DFT results

GaN in the flat-layer P6_3/mmc-type hexagonal structure (planarity imposed), 16.7% of cation sites occupied by Y, stress-free, one quasi-random Ga40Y8N48 cell by LDA (remark: not checked against measurements) => total energy difference with respect to the wurtzite phase 344.3 meV per formula unit
zinc blende Al0.75Sc0.25N doped with Ge on 12.5% of cation sites, charge-compensated by cation vacancies on 4.17% of cation sites, stress-free, one quasi-random Al28Sc12Ge6N48 cell by r2SCAN+rVV10 (remark: not checked against measurements) => total energy difference with respect to the wurtzite phase 92.0 meV per formula unit